{"formula": "interstitial O near the interface of amorphous HfO2 on amorphous In3GaZn2O8", "case": "5.8 Å into the amorphous In3GaZn2O8 from interface 2, bonded to 1 O at charge +2, bonded to 1 Ga + 2 In + 1 Zn at charge -2", "xc": "HISS", "remark": "one site in one model; includes a wider rearrangement of the stack; the defect moves or rebonds away from this site; not converged with the cell's size; the same calculation in HSE06 missed its lab check", "transition level above valence band of amorphous In3GaZn2O8 (+2/0) [eV]": 1.60}
{"formula": "V_O with added N near the a-Al₂O₃/a-In₃GaZn₂O₈ interface", "case": "0.4 Å from interface 1 on the amorphous In₃GaZn₂O₈ side", "xc": "TASK", "remark": "one site in one model; the glass itself may hold the carrier; the passivant doesn't stay bonded at the defect; the same calculation in HSE06 missed its lab check", "transition level above valence band of amorphous In3GaZn2O8 (+2/+1) [eV]": 0.27}